{"formula": "BaUI6", "sg": "Cc", "xc": "r2SCAN+rVV10", "magnetisation [T]": 0.062}
{"formula": "FeIr4ZnGa2", "sg": "P4/mmm", "xc": "r²SCAN", "magnetisation [T]": 0.47, "spin polarisation at Fermi level [%]": 31}
{"formula": "rhombohedral TlZnF6", "sg": "R-3", "xc": "r²SCAN", "magnetisation [T]": 0.11, "spin polarisation at Fermi level [%]": -100}
{"formula": "cubic Ti2CoRh", "sg": "Fm-3m", "xc": "r²SCAN", "magnetisation [T]": 0.34, "spin polarisation at Fermi level [%]": 57}
{"formula": "CsNpWO6", "sg": "Imma", "xc": "r²SCAN", "magnetisation [T]": 0.15}
{"formula": "rhombohedral Cs2Ni3RhF12", "sg": "R-3m", "xc": "r2SCAN+U", "magnetisation [T]": 0.21, "spin polarisation at Fermi level [%]": 100}
{"formula": "triclinic K4FeP2S8", "sg": "P-1", "xc": "r2SCAN+rVV10", "magnetisation [T]": 0.061}
{"formula": "tetragonal Mn3Pd4Ge", "sg": "I4/mmm", "xc": "r²SCAN", "magnetisation [T]": 0.45, "spin polarisation at Fermi level [%]": -20}